## Pd2Sc2O7 (Fd-3m)
DFT (r2SCAN) results
electron effective mass m*: 1.00 m₀

## Sr2AuN (R3m)
DFT (r2SCAN) results
convex hull distance ΔE_hull: 15 meV per atom
cohesive energy (E_coh): 3.69 eV atom⁻¹
theoretical density: 6.63 g cm⁻³
formation energy with SOC: -0.709 eV atom⁻¹

## Ba2TeSe4 (P2_1/m)
r²SCAN+rVV10 results
normalized first moment of the occupied Se 4p projected density of states about the VBM: -1.72 eV

## Sc2ZrCo (P4/mmm)
DFT (r2SCAN) results
cell volume per atom: 20 A^3/atom